First-principles data

* Pd<sub>4</sub>VW [P4/mmm, tetragonal]: PET-OMat-S (machine-learned potential) (remark: without LO-TO splitting) highest phonon wavenumber at q = 0 (without LO–TO splitting) 256 1/cm